At the r2SCAN level, Pd₂AuO₄ [I4₁/a, #88] shows an electronic density of states at the Fermi level N(E_F) of 0.18 per eV per atom. According to r2SCAN+U, Na₂V(CO₃)(PO₄) [P2₁, #4] has an electric field gradient (EFG) V_zz at vanadium nuclei of -8.26 ×10²¹ V/m², an asymmetry parameter η of the V EFG tensor of 0.32, a V quadrupolar coupling magnitude of 10.4 MHz, a highest V NQR frequency of 2.20 MHz, an electric field gradient (EFG) V_zz at carbon nuclei of 2.80 ×10²¹ V/m² and an asymmetry parameter η of the C EFG tensor of 0.29. According to r2SCAN, TiTa₆Ru₂ [C2/m, #12] has a Ti-3d N(E_F) per eV per Ti atom of 0.61, a Ta-5d N(E_F) per eV per Ta atom of 0.58 and a Ru-4d N(E_F) per eV per Ru atom of 0.22. According to r2SCAN+U, Rb2NaTiF6 [Immm] has an effective hole mass along the crystallographic c axis of 24 mₑ and an a-axis hole mass m_h,a of 43 mₑ. At the r2SCAN level, Hf₂FeRh [P4/mmm, #123] shows a magnetization M of 0.2 μB per atom. According to r2SCAN, CaCo₄Sn₄Ge₂ [I-42m, #121] has an enthalpy of formation of -0.1 eV/atom. According to r2SCAN+rVV10 shifted to the HSE06 gap, C₁₃H₁₆Br₂Zr [P-1, #2] has a direct absorption onset at α = 1 μm⁻¹ of 2.95 eV, a calculated offset of the absorption onset above the band gap of 0.08 eV, a direct absorption onset at α = 10 μm⁻¹ of 3.93 eV, a direct absorption coefficient at 589 nm of 0.00 per μm and an ideal PCE at 0.5 μm absorber thickness (direct transitions only) of 2.8 %. According to r2SCAN, Tb2MgGe2 [P4/mbm] has an electric field gradient (EFG) V_zz at magnesium nuclei of -0.40 ×10²¹ V/m², an asymmetry parameter η of the Mg EFG tensor of 0.00, a Mg quadrupolar coupling magnitude of 1.90 MHz, a highest Mg NQR frequency of 0.571 MHz, an electric field gradient (EFG) V_zz at germanium nuclei of 9.49 ×10²¹ V/m² and an asymmetry parameter η of the Ge EFG tensor of 0.87. At the r2SCAN level, Cu₈As [I4/mmm, #139] shows an electronic density of states at the Fermi level N(E_F) of 0.32 per eV per atom. According to r2SCAN+rVV10, Cs₂Na₂USe₄ [C2/m, #12] has an electric field gradient (EFG) V_zz at cesium nuclei of -3.51 ×10²¹ V/m², an asymmetry parameter η of the Cs EFG tensor of 0.64, a Cs quadrupolar coupling magnitude of 0.291 MHz, a highest Cs NQR frequency of 0.060 MHz, an electric field gradient (EFG) V_zz at sodium nuclei of 0.39 ×10²¹ V/m² and an asymmetry parameter η of the Na EFG tensor of 0.11. At the r2SCAN level, MnPS [P2₁/c, #14] shows a magnetization M of 0.0 μB per atom. According to r2SCAN, HfCoRu₂B [P4/mmm, #123] has a ρλ along the worst axis of 19.9 ×10⁻¹⁶ Ω m². According to r2SCAN+rVV10, ScSnTe₃ [P2₁/m, #11] has a Sc–Te nearest-neighbor distance of 2.88 Å and a Sn–Te nearest-neighbor distance of 2.89 Å. According to r2SCAN, Ir₃Cu [C2/m, #12] has an imaginary part of the dielectric constant due to interband transitions at 0.5 eV of 106, an imaginary part of the dielectric constant due to interband transitions at 0.75 eV of 104, an imaginary part of the dielectric constant due to interband transitions at 1 eV of 79, an imaginary part of the dielectric constant due to interband transitions at 1.25 eV of 72, an imaginary part of the dielectric constant due to interband transitions at 1.5 eV of 64 and an imaginary part of the dielectric constant due to interband transitions at 2 eV of 36. According to r2SCAN+SOC, CaSn4Se6 [P1] has an energy separation of the spin-split valence bands of 63 meV and a SOC-induced conduction-band spin splitting of 50 meV. According to HSE06, Rb₄Mn₃Cl₁₀ [I4/mmm, #139] has a calculated E_g (direct) of 5.57 eV. According to r2SCAN, HfTi₄Os [C2/m, #12] has a reflection dip wavelength λ_dip of 690 nm and a R_min at the reflectivity dip of 50 %. At the r2SCAN level, BaCa₆Mg [R-3m, #166] shows a calculated VBM–CBM gap of 0.0 eV. According to r2SCAN+U shifted to the HSE06 gap, Mg30ZnCoO32 [P4/mmm] has a direct absorption onset at α = 1 μm⁻¹ of 6.39 eV, a calculated offset of the absorption onset above the band gap of 1.66 eV, a direct absorption onset at α = 10 μm⁻¹ of 6.77 eV, a direct absorption coefficient at 589 nm of 0.00 per μm and an ideal PCE at 0.5 μm absorber thickness (direct transitions only) of 0.0 %. At the HSE06 level, CaAl₂TiO₆ [C2/c, #15] shows a calculated E_g (direct) of 5.68 eV and a calculated E_gap with SO coupling of 5.62 eV. According to r2SCAN+U, SrVSi2O6 [C2/c] has a stiffness matrix element C44 of 60.1 GPa, a stiffness matrix element C55 of 64.1 GPa, a stiffness matrix element C66 of 91.3 GPa, a stiffness matrix element C15 of 7.8 GPa, a stiffness matrix element C25 of -4.5 GPa and a stiffness matrix element C35 of 27.7 GPa. According to HSE06, SrSn₂Se₄ [Pnma, #62] has a calculated VBM–CBM gap of 1.4 eV. At the r2SCAN level, Cu2SbTe [P-6m2] shows a ρλ along the worst axis of 10.3 ×10⁻¹⁶ Ω m². At the r2SCAN+rVV10 level, CrTi₃S₈ [R-3m, #166] shows an enthalpy of formation of -1.3 eV/atom.